Computed values

According to r²SCAN, diffusion of the interstitial H along the coincidence interface of tetragonal MoSi2(110) with Si-terminated 3C-SiC(111) (matched at 4:9 surface cells, rotated by 0.1°, SiC strained by -2% and -2.3%) (remark: this method missed its lab check; an idealized interface) has an E_seg relative to the same defect in bulk MoSi2 (negative = bound) of -1.25 eV.

According to RPBE, diffusion of the pair of substitutional S and a vacancy on Si sites along the coincidence interface of tetragonal MoSi2(110) with Ti-terminated TiN(111) (matched at 4:9 surface cells, rotated by 0.1°, TiN strained by 0.9% and 0.6%) (remark: the same calculation in r2SCAN missed its lab check; an idealized interface) has an E_seg relative to the same defect in bulk MoSi2 (negative = bound) of -1.78 eV.

According to GGA-PBEsol, diffusion of the pair of substitutional Cl and a vacancy on Si sites along the (112)[1-10] symmetric tilt grain boundary in C11b MoSi2 (remark: not checked against measurements) has an E_seg relative to the same defect in bulk MoSi2 (negative = bound) of -2.49 eV.

At the r2SCAN+rVV10 level, diffusion of the interstitial C along the coincidence interface of tetragonal MoSi2(110) with two sheets of graphene (matched at 4:13 surface cells, rotated by 13.9°, graphene strained by 2.1% and 1.8%) (remark: the same calculation in r2SCAN missed its lab check; an idealized interface) shows an E_seg relative to the same defect in bulk MoSi2 (negative = bound) of -3.91 eV.